Compound & Symmetry & Case & Theory & Result & expt. \\
\hline
Ti2VMnOs4 & P4/mmm & - & r²SCAN & formation energy -0.47 eV per atom & - \\
orthorhombic Rb2CoO3 & Cmme & - & HSE & largest atomic moment 2.96 μB; magnetisation 0.00 T; lead of parallel spins over the best other order -253 meV per magnetic atom & - \\
monoclinic U2O3Cl4 & C2/m & - & r2SCAN+rVV10 & formation energy -2.66 eV per atom & - \\
CsTaTe3 & Ima2 & - & r²SCAN & density 5.93 g/cm³; energy above competing phases 53 meV/atom; cohesive energy 3.80 eV/atom; states at Fermi level 0.202 per eV per atom & - \\
Cs2Mg2FeTe4 & Ibam & - & GGA-PBE & density 4.32 g/cm³; energy above competing phases 23 meV/atom; cohesive energy 2.88 eV/atom & - \\
orthorhombic K3Ni2O4 & Cmcm & - & GGA-PBE & net magnetic moment 0.11 μB per atom & - \\
monoclinic HgCdO2 & Cm & - & HSE & net magnetic moment 0.00 μB per atom & - \\
hcp indium metal & P63/mmc & no spin & GGA-PBE & bulk modulus 35 GPa & In (fct, I4/mmm): bulk modulus 41.1 GPa \\
rhombohedral K3As7 & R3m & - & r2SCAN+rVV10 & net magnetic moment 0.00 μB per atom & - \\
orthorhombic Rb3Mg2PbBi3 & Pmmn & - & r2SCAN+rVV10 & volume 37.8 Å³ per atom & - \\
rhombohedral NaBiHf2O6 & R3 & - & r2SCAN+rVV10 & formation energy -2.92 eV per atom & - \\
tetragonal potassium hexachloromolybdate(IV) (K2MoCl6) & I4/mmm & - & r²SCAN & spin polarisation of a current along its best direction 0.0 %; largest altermagnetic splitting 0.00 eV; mean altermagnetic splitting 0.000 eV & - \\